Simulation summary

When Pd at the Cd position in zinc blende cadmium sulphide (1 out of 16) is calculated with rVV10, the computed occupied-unoccupied gap is 0.000 eV.
When the neutral Cd self-interstitial in CdZn2Se3 (I-4m2) (30-atom supercell) is calculated with DD-RSH-CAM, the computed occupied-unoccupied gap is 1.278 eV.
We ran LDA (VWN) on Se at the S position (site 3 of 4) in WSnS4 (P-3m1) (1 out of 24) and found that its computed occupied-unoccupied gap is 0.000 eV.
When I at the Te position in zinc blende mercury telluride (12.5% I substitution) is calculated with HSE, the computed occupied-unoccupied gap is 0.000 eV.